When a C atom (in C5H5MgO3; bonded to H, 2 C and Mg) of the adsorbed product of the step O-Mg(C5H5)* + O3 → O-Mg(C5H5O3)* (earlier: MgCp2 binds at O-H and loses Cp as CpH) on α-cristobalite SiO2(101) surface with 4.9 single silanol groups per nm² (at a coverage of 0.61/nm²) is calculated with HSE06 ΔSCF on r²SCAN+rVV10 geometries (remark: its lab check passed, but had no case like this; the product may have lower forms), the C 1s binding energy (referenced to the vacuum level of the adsorbate-free surface, calibrated to one measured line) is 288.40 eV. When a C atom (in C2H6Al; bonded to 3 H and Al, and to Cu of the surface) of the adsorbed product of the step AlMe3 → AlMe2* + Me* on clean Cu(100) surface (at a coverage of 0.99/nm²) is calculated with PBEsol ΔSCF on r²SCAN+rVV10 geometries (remark: its lab check passed, but had no case like this; the product may have lower forms), the EB(C 1s) (EF = 0, calibrated to one experimental line) is 283.43 eV. When a C atom (in C2H3O2; bonded to 3 H and C) of the adsorbed product of the step OH* + AcOH → OAc* + H2O on hydroxylated hexagonal La2O3(0001), with 10.0 OH per nm² (coverage 0.83 per nm²) is calculated with PBEsol ΔSCF on r²SCAN+rVV10 geometries (remark: its lab check passed, but had no case like this; one of several forms of this termination; the surface is metastable, as it has a lower form; the product may have lower forms; a little less sure, as it converged slowly), the C 1s binding energy (referenced to the vacuum level of the adsorbate-free surface, calibrated to one measured line) is 289.68 eV. We ran PBEsol ΔSCF on r²SCAN+rVV10 geometries on a C atom (bonded to H, 2 C and Co; C-C 1.42 to 1.43 Å, C-Co 2.09 Å; one of 5 alike) of intact adsorbed CoCp2 on bare Ru(0001) (coverage 0.99 per nm²) (remark: its lab check passed, but had no case like this; may be in another magnetic state; a charge-transfer final state, so the main line may lie higher) and found that its EB(C 1s) (EF = 0, calibrated to one experimental line) is 284.65 eV. When a C atom (in C9H24N3Zr; bonded to 2 H, N and C; one of 3 alike) of the adsorbed product of the step O-H* + Zr(NEtMe)4 → O-Zr(NEtMe)3* + HNEtMe on hydroxylated alpha-phase Al2O3 (0001) with 15.3 × 10¹⁴ bridging OH groups per cm² (at a coverage of 0.73/nm²) is calculated with HSE06 ΔSCF on r²SCAN+rVV10 geometries (remark: its lab check passed, but had no case like this; the product may have lower forms), the C 1s binding energy (referenced to the vacuum level of the adsorbate-free surface, calibrated to one measured line) is 289.36 eV. When a C atom (bonded to 3 H and Zn) of intact adsorbed ZnMe2 on clean Mo(110) surface (at a coverage of 0.89/nm²) is calculated with RPBE ΔSCF on r²SCAN+rVV10 geometries (remark: its lab check passed, but had no case like this; at best metastable, as a reacted form is lower), the EB(C 1s) (EF = 0, calibrated to one experimental line) is 283.34 eV. When a C atom (in C2H5; bonded to 2 H and C, and to O of the surface) of reacted AlEt3 (split into C4H10Al (on Cu and O) and C2H5O (with O from the slab, with no bond to the surface)) on clean (111) surface of Cu2O (at a coverage of 0.81/nm²) is calculated with HSE06 ΔSCF on r²SCAN+rVV10 geometries (remark: its lab check passed, but had no case like this; another termination may be more stable; the surface is metastable, as it has a lower form; other products may be lower; less sure, as electrons probably drifted into a level that the hole pulls down), the C 1s binding energy (referenced to the vacuum level of the adsorbate-free surface, calibrated to one measured line) is 291.82 eV. We ran HSE06 ΔSCF on r²SCAN+rVV10 geometries on a C atom (bonded to O and 2 C, and to N of the surface) of intact adsorbed hexafluoroacetylacetone (enol) on bare GaN(10-10) (coverage 1.01 per nm²) (remark: its lab check passed, but had no case like this; at best metastable, as a reacted form is lower) and found that its C 1s binding energy (referenced to the vacuum level of the adsorbate-free surface, calibrated to one measured line) is 292.96 eV. We ran PBEsol ΔSCF on r²SCAN+rVV10 geometries on a C atom (in C2H5OZn; bonded to 2 H, O and C) of the adsorbed product of the step O-ZnEt* + H2O2 → O-Zn(OEt)* + H2O (earlier: ZnEt2 binds at O-H and loses Et as C2H6) on hydroxylated wurtzite ZnO(0001) (5.6 bridging OH/nm²) (at a coverage of 0.92/nm²) (remark: its lab check passed, but had no case like this; the slab has an unscreened polarization field; the slab's own field lowers the top's lines by roughly 0.2 eV against the substrate's; the product may have lower forms) and found that its C 1s binding energy (referenced to the vacuum level of the adsorbate-free surface, calibrated to one measured line) is 289.28 eV. When a C atom (bonded to O and Co, and to 3 Ir of the surface) of intact adsorbed Co(CO)3(NO) on O-covered Ir(111) (0.25 ML, fcc sites, 2×2) (at a coverage of 0.98/nm²) is calculated with RPBE ΔSCF on r²SCAN+rVV10 geometries (remark: its lab check passed, but had no case like this; partly dissociated, with a bond stretched by over 18%; at best metastable, as a reacted form is lower), the EB(C 1s) (EF = 0, calibrated to one experimental line) is 285.20 eV. When a C atom (in C6H17HfN2O; bonded to 3 H and N; one of 2 alike) of the adsorbed product of the step O-Hf(NEtMe)3* + H2O → O-Hf(NEtMe)2(OH)* + HNEtMe (earlier: Hf(NEtMe)4 binds at O-H and loses NEtMe as HNEtMe) on hydroxylated (001) surface of monoclinic ZrO2 with 7.5 bridging OH groups per nm² (at a coverage of 0.93/nm²) is calculated with PBEsol ΔSCF on r²SCAN+rVV10 geometries (remark: its lab check passed, but had no case like this; the product may have lower forms), the C 1s binding energy (referenced to the vacuum level of the adsorbate-free surface, calibrated to one measured line) is 290.13 eV. When a C atom (in C8H27HfN4; bonded to 3 H and N; one of 8 alike) of reacted Hf(NMe2)4 (turned into C8H27HfN4 (with H3 from the slab, on O)) on O-terminated TiN(111) (1 ML of O on the sites of the next N layer, with H on one third of the O atoms) (at a coverage of 0.62/nm²) is calculated with r²SCAN ΔSCF on r²SCAN+rVV10 geometries (remark: its lab check passed, but had no case like this; an idealized termination; other products may be lower; the hole is probably overscreened in this small cell), the EB(C 1s) (EF = 0, calibrated to one experimental line) is 287.33 eV. We ran RPBE ΔSCF on r²SCAN+rVV10 geometries on a C atom (bonded to O and Mo, and to Pd of the surface; one of 2 alike) of intact adsorbed Mo(CO)6 on clean Pd(111) surface (at a coverage of 0.95/nm²) (remark: its lab check passed, but had no case like this; at best metastable, as a reacted form is lower) and found that its EB(C 1s) (EF = 0, calibrated to one experimental line) is 285.60 eV. We ran r²SCAN ΔSCF on r²SCAN+rVV10 geometries on a C atom (in C5O5W; bonded to O and W; C-O 1.15 Å, C-W 1.97 Å) of the adsorbed product of the step W(CO)6 → W(CO)5* + CO on hydroxylated m-HfO2(-111) with terminal and bridging OH coverages of 2.3 and 2.3 nm⁻² (at a coverage of 0.76/nm²) (remark: its lab check passed, but had no case like this; the product may have lower forms) and found that its C 1s binding energy (referenced to the vacuum level of the adsorbate-free surface, calibrated to one measured line) is 291.44 eV. We ran RPBE ΔSCF on r²SCAN+rVV10 geometries on a C atom (bonded to 3 H and N) of intact adsorbed MeNH2 on bare (010) surface of NiSi (space group Pnma, b < a and b < c) (at a coverage of 0.89/nm²) (remark: its lab check passed, but had no case like this; the thin slab distorts; the surface is metastable, as it has a lower form) and found that its EB(C 1s) (EF = 0, calibrated to one experimental line) is 286.69 eV. When a C atom (bonded to 3 H and Ga; C-Ga 2.00 Å; one of 2 alike) of intact adsorbed GaMe3 on β-Si3N4(10-10) surface with 4.5 NH2 and 4.5 NH groups per nm² (at a coverage of 0.76/nm²) is calculated with PBEsol ΔSCF on r²SCAN+rVV10 geometries (remark: its lab check passed, but had no case like this), the C 1s binding energy (referenced to the vacuum level of the adsorbate-free surface, calibrated to one measured line) is 287.71 eV. We ran HSE06 ΔSCF on r²SCAN+rVV10 geometries on a C atom (in C6H16N2Ti; bonded to 2 H, N and C; one of 2 alike) of the adsorbed product of the step O-H* + O-Ti(NEtMe)3* → (O)2Ti(NEtMe)2* + HNEtMe (earlier: Ti(NEtMe)4 binds at O-H and loses NEtMe as HNEtMe) on hydroxyl-covered anatase TiO2(001) with a terminal OH density of 4.7 × 10¹⁴ cm⁻² (at a coverage of 0.78/nm²) (remark: its lab check passed, but had no case like this; the real surface's full reconstruction is left out; the product may have lower forms) and found that its C 1s binding energy (referenced to the vacuum level of the adsorbate-free surface, calibrated to one measured line) is 291.03 eV. When a C atom (in C2H5S; bonded to 2 H, C and S) of reacted EtSH (split into C2H5S (on Y) and H (on O)) on fluorinated bixbyite Y2O3(111), with 3.1 bridging F per nm² (coverage 0.52 per nm²) is calculated with PBEsol ΔSCF on r²SCAN+rVV10 geometries (remark: its lab check passed, but had no case like this; other products may be lower), the C 1s binding energy (referenced to the vacuum level of the adsorbate-free surface, calibrated to one measured line) is 290.01 eV. When a C atom (in C2H5; bonded to 2 H and C, and to Si of the surface) of reacted AlEt3 (split into C4H10AlCl (with Cl from the slab, with no bond to the surface) and C2H5 (on Si)) on Cl-terminated Si0.5Ge0.5(100)-(2×1) (one Cl per dimer atom) (at a coverage of 0.82/nm²) is calculated with r²SCAN ΔSCF on r²SCAN+rVV10 geometries (remark: its lab check passed, but had no case like this; one random arrangement of the alloy; other products may be lower), the C 1s binding energy (referenced to the vacuum level of the adsorbate-free surface, calibrated to one measured line) is 289.29 eV. We ran r²SCAN ΔSCF on r²SCAN+rVV10 geometries on a C atom (in CH3; bonded to 3 H, and to Pt of the surface; one of 2 alike) of reacted GaMe3 (split into CH3Ga (on Pt) and 2 × CH3 (on Pt)) on clean Pt(111) surface (at a coverage of 0.94/nm²) (remark: its lab check passed, but had no case like this; other products may be lower) and found that its EB(C 1s) (EF = 0, calibrated to one experimental line) is 282.97 eV. We ran PBEsol ΔSCF on r²SCAN+rVV10 geometries on a C atom (bonded to 3 H and N; one of 8 alike) of intact adsorbed Sn(NMe2)4 on pristine p(2×2)-reconstructed Ge(100) with buckled dimers (at a coverage of 0.78/nm²) (remark: its lab check passed, but had no case like this; at best metastable, as a reacted form is lower; less sure, as electrons probably drifted into a level that the hole pulls down) and found that its C 1s binding energy (referenced to the vacuum level of the adsorbate-free surface, calibrated to one measured line) is 290.97 eV. When a C atom (in C4H10Ga; bonded to 2 H, C and Ga; C-C 1.53 Å, C-Ga 1.98 Å) of the adsorbed product of the step O-H* + GaEt3 → O-GaEt2* + C2H6 on bixbyite-phase In2O3(111) after hydroxylation, with 3.4 OH/nm² in bridging positions (at a coverage of 0.56/nm²) is calculated with PBEsol ΔSCF on r²SCAN+rVV10 geometries (remark: its lab check passed, but had no case like this; the product may have lower forms), the C 1s binding energy (referenced to the vacuum level of the adsorbate-free surface, calibrated to one measured line) is 288.38 eV. When a C atom (in a molecule with no bond to the surface; bonded to 3 H and C; one of 3 alike) of intact adsorbed GaEt3 on clean Rh(111) surface (at a coverage of 1.01/nm²) is calculated with r²SCAN ΔSCF on r²SCAN+rVV10 geometries (remark: its lab check passed, but had no case like this; at best metastable, as a reacted form is lower; a charge-transfer final state, so the main line may lie higher), the EB(C 1s) (EF = 0, calibrated to one experimental line) is 284.42 eV. We ran HSE06 ΔSCF on r²SCAN+rVV10 geometries on a C atom (in a molecule with no bond to the surface; bonded to 2 F and 2 C; one of 4 alike) of intact adsorbed octafluorocyclobutane on bare amorphous InGaZnO4 substrate (at a coverage of 0.86/nm²) (remark: its lab check passed, but had no case like this; one small patch, and a learned potential made the glass) and found that its C 1s binding energy (referenced to the vacuum level of the adsorbate-free surface, calibrated to one measured line) is 296.68 eV.